Calculated properties

When CsAuCl6 (space group R-3, rhombohedral) is calculated with PBEsol (remark: doubtful), the mean electron mass is 2.66 electron masses.
When Sn5GeSi4 (space group Imm2, orthorhombic) is calculated with HSE06, the mean electron mass is 0.14 electron masses.
When Mg4SSe2Te (space group C2/m) is calculated with LMBJ (remark: doubtful), the mean electron mass is 0.32 electron masses.
When Te2AsPSe (space group C2/m) is calculated with r²SCAN+rVV10, the mean electron mass is 0.12 electron masses.
We ran PBEsol on Zn4S2SeTe (space group Amm2) and found that its mean electron mass is 0.12 electron masses.
When La2GeTiO6 (space group R-3, rhombohedral) is calculated with r2SCAN, the mean electron mass is 0.74 electron masses.
When Sb2S2Se (space group R3m, rhombohedral) is calculated with r²SCAN+D3(BJ) (remark: doubtful: two programs disagree under rev-vdW-DF2), the mean electron mass is 0.26 electron masses.
When Rb2Sb2STeSe2 (space group P1, triclinic) is calculated with r²SCAN+D3(BJ), the mean electron mass is 0.50 electron masses.
When Rb2TiCl2I4 (space group C2/m, monoclinic) is calculated with PBEsol (remark: doubtful), the mean electron mass is 1.45 electron masses.
When Sc2O2S (space group P-3m1) is calculated with r2SCAN, the mean electron mass is 0.80 electron masses.
We ran HSE06 on GaAl3N3P (space group Amm2, orthorhombic) and found that its mean electron mass is 0.27 electron masses.
When Sb2InGaS6 (space group R3, rhombohedral) is calculated with SCAN+rVV10, the mean electron mass is 9.21 electron masses.